DFT results

* Hf4InGa (C2/m): r2SCAN mean interatomic distance between hafnium and its 10 nearest neighbouring atoms 3.080 Å